Simulation summary

According to r²SCAN, a neutral missing Ge atom (next to 3 Ge, 2 Si, 2 Ti and 3 V) in Ti3VGe4Si4 in C2 (36-site supercell) has a mean outward relaxation of the nearest neighbours around the defect of -0.049 angstrom and a maximum host-atom displacement of 0.270 angstrom.
At the GGA-PBEsol level, Cd2MnNbO6 in C2 (remark: not the ground state) shows a bulk modulus of 154 GPa.
At the r²SCAN level, neutral Ge on the I site (next to 1 Ge and 2 Sr) in a sheet of SrGe2I6 (27-site supercell) shows a net spin magnetisation per cell of 3 μ_B and a maximum site-projected spin moment of 0.848 μ_B.
At the HSE level, an Y substitutional on La in double perovskite MgLa2GeO6 (1 of 8 replaced) (remark: doubtful: it includes the strain energy of another functional's geometry) shows an energy of substitution of 0.28 eV.
According to SOGGA11, Sr4Cu4Sc3AlN4 in I4mm (remark: doubtful: it includes the strain energy of another functional's geometry) has a formation energy of -0.33 eV per atom.
At the MVS level, a neutral Si vacancy (9-fold site) in Co6ZrSi4 in P-6m2 (33-atom cell) shows a N(E) within ~0.4 eV of E_F of 0.894 states/eV per atom.
According to MACE-MPA-0 (machine-learned potential), the (11-20) surface of Co2Ni7 in P-31m (8.5 Å film) has a surface formation energy of 2.64 J/m².
At the GGA-PBEsol level, a Br substitutional on O in spinel Ni2GeO4 (1 of 16 replaced) shows an energy of substitution of 3.95 eV.
At the r2SCAN+SOC level, Ta2Nb4MoC7 in R-3m shows a N(E) within ~0.4 eV of E_F of 0.379 states/eV per atom.
At the GGA-PBEsol level, the (100) surface of SmRuGe in P4/nmm (6.4 Å film) shows a mean NN distance of 2.600 angstrom, a distance between the top and bottom atomic planes of the slab of 4.566 angstrom and a minimum nearest-neighbour distance of 2.445 angstrom.
At the LDA level, a (110)-oriented surface of Mg4GaSn5 in P4/mmm (4.7 Å thick film) shows a calculated band gap E_g of 0.00 eV.
At the rVV10 level, an As substitutional on Se (site 1 of 3) in TaSn3S4Se4 in Pm (1 of 8 replaced) shows a N(E) within ~0.4 eV of E_F of 0.248 states/eV per atom.